Q: What does DD-PBE0 on HSE06 geometries give for a Ni-on-Al substitution in AlN (aluminum nitride) (charge 0, spin 3/2, about C3v symmetry, nucleus: N with 4 Al at 1.89 to 1.90 Å, 4.78 Å from the atom with the most spin, mean of 9 alike)?
A: The ¹⁴N isotropic hyperfine coupling constant is 0.44 MHz, the ¹⁴N anisotropic hyperfine constant b (A∥ = a + 2b) is 0.20 MHz, the ¹⁴N nuclear quadrupole coupling constant is -0.02 MHz and the atomic spin population (Voronoi partitioning) is 0.008 electrons.

Task: estimate the r2SCAN on HSE06 geometries result for a Si-on-B substitution adjacent to a H interstitial defect in h-boron nitride (space group #194) (at the measured lattice, charge +1, spin 1/2, about Cs symmetry, nucleus: N with 3 B at 1.44 to 1.45 Å, 3.63 Å from the atom with the most spin, mean of 2 alike) (remark: this charge is never the stable one; in a test radical the isotropic part was over 25% off the all-electron value).
Answer: ¹⁴N isotropic hyperfine coupling constant 2.54 MHz and ¹⁴N anisotropic hyperfine constant b (A∥ = a + 2b) 0.58 MHz

Task: estimate the HSE06 result for a C-on-Si substitution adjacent to a Hf-on-Si substitution in β-silicon nitride (space group #176) (charge +1, spin 1/2, about C1 symmetry, nucleus: N with 3 Si at 1.74 to 1.75 Å, 2.89 Å from the atom with the most spin).
Answer: ¹⁴N isotropic hyperfine coupling constant 4.26 MHz, ¹⁴N anisotropic hyperfine constant b (A∥ = a + 2b) 2.74 MHz, ¹⁴N nuclear quadrupole coupling constant -1.96 MHz, quadrupole asymmetry parameter 0.21, atomic spin population (Voronoi partitioning) 0.046 electrons and local s-channel spin population (PAW-sphere projection) 0.002 electrons